First-principles data

Hf2Co2Zn (Immm) by r²SCAN → electronic density of states near the Fermi level (within about 0.2 eV) 0.795 states/eV per atom
HfTa2Se4 (C2/m) by SCAN → electronic density of states near the Fermi level (within about 0.2 eV) 0.472 states/eV per atom
Fe2Pt (P-3m1), external pressure of 10 GPa by optB86b-vdW → electronic density of states near the Fermi level (within about 0.2 eV) 1.200 states/eV per atom, spin polarization near the Fermi level -74.34 %, maximum spin magnetic moment on a single atom 2.725 μ_B
Ru3Rh2Co2 (C2/m) by GGA-PBEsol → electronic density of states near the Fermi level (within about 0.2 eV) 1.261 states/eV per atom, spin polarization near the Fermi level -7.68 %, maximum spin magnetic moment on a single atom 1.110 μ_B
Sc2HfTiRu2Co2 (P4mm), +1.12% shear strain between [001] and [110] by r²SCAN → electronic density of states near the Fermi level (within about 0.2 eV) 0.391 states/eV per atom, spin polarization near the Fermi level 38.99 %, maximum spin magnetic moment on a single atom 1.241 μ_B, E_strain 0.404 meV atom⁻¹, stress in shear 0.767 GPa
SrAu2Zn2 (P4/nmm) by r²SCAN → electronic density of states near the Fermi level (within about 0.2 eV) 0.432 states/eV per atom
Ni3Au2CuSn2 (Pm), -1.2% uniaxial strain parallel to [100] by GGA-PBEsol → electronic density of states near the Fermi level (within about 0.2 eV) 0.553 states/eV per atom, E_strain 0.730 meV atom⁻¹, uniaxial stress (tension positive) -1.482 GPa
Ta4Pt5 (I4/mmm) by LDA → electronic density of states near the Fermi level (within about 0.2 eV) 0.958 states/eV per atom
Ni3Co (P63/mmc), biaxially strained by +2.4% in the (0001) plane by HSE (remark: doubtful: the cells may be in different spin or electronic states, so their differences needn't come from the stated change) → electronic density of states near the Fermi level (within about 0.2 eV) 0.411 states/eV per atom, spin polarization near the Fermi level -52.51 %, maximum spin magnetic moment on a single atom 2.145 μ_B [observed: unstrained Ni3Co (Fm-3m): ordered moment = 1.9 μB (for Co, neutron diffraction)]
Rb2Sc2Bi2Te (I4/mmm) by GGA-PBEsol → electronic density of states near the Fermi level (within about 0.2 eV) 0.352 states/eV per atom
HfSnMnN (Cmcm) by HSE → electronic density of states near the Fermi level (within about 0.2 eV) 0.485 states/eV per atom
Rb2CuPo2 (Ibam), +1.5% (001) biaxial strain, out-of-plane dimension fixed by r²SCAN → electronic density of states near the Fermi level (within about 0.2 eV) 0.924 states/eV per atom, E_strain 1.918 meV atom⁻¹, avg. in-plane stress (+ = tension) 0.504 GPa
Rh3IrAl4 (P4/mmm), external pressure of 10 GPa by LAK → electronic density of states near the Fermi level (within about 0.2 eV) 0.228 states/eV per atom
Pd5Ag2Te (I4mm), -2.4% uniaxial strain parallel to [001] by rSCAN → electronic density of states near the Fermi level (within about 0.2 eV) 0.397 states/eV per atom
Ti3Sn (Pm-3m), biaxially strained by -1.6% in the (001) plane by HSE12s (remark: doubtful: the average over energy may be far from the value at the Fermi level itself, and can even change the other way) → electronic density of states near the Fermi level (within about 0.2 eV) 0.801 states/eV per atom
CaIn2Pb (P4/mmm) by HLE17 → electronic density of states near the Fermi level (within about 0.2 eV) 0.475 states/eV per atom, mean carrier speed at the Fermi energy 7.296 10⁵ m/s
epsilon-Ag3Sn (Pmmn) by GGA-PBEsol → electronic density of states near the Fermi level (within about 0.2 eV) 0.259 states/eV per atom
Sc2FeCo3 (R-3m) by r²SCAN → electronic density of states near the Fermi level (within about 0.2 eV) 0.683 states/eV per atom, spin polarization near the Fermi level -50.75 %, maximum spin magnetic moment on a single atom 2.620 μ_B
NiAu2 (C2/m), at 16 GPa by GGA-PBEsol → electronic density of states near the Fermi level (within about 0.2 eV) 0.754 states/eV per atom, spin polarization near the Fermi level -25.33 %, maximum spin magnetic moment on a single atom 0.193 μ_B
YCuZnIn2 (I4mm) by WC → electronic density of states near the Fermi level (within about 0.2 eV) 0.430 states/eV per atom
TaTiSe4 (P2/m) by HSE06+D3(BJ) → electronic density of states near the Fermi level (within about 0.2 eV) 0.269 states/eV per atom
Mg3Cu4Al (I4/mmm) by r2SCAN+SOC → electronic density of states near the Fermi level (within about 0.2 eV) 0.227 states/eV per atom
W2Ru3Ni (Cm) by r²SCAN → electronic density of states near the Fermi level (within about 0.2 eV) 1.007 states/eV per atom
ThCr2Si2-type BaRh2As2, +2% strain along the [001] axis, no transverse cell relaxation by LDA → electronic density of states near the Fermi level (within about 0.2 eV) 0.713 states/eV per atom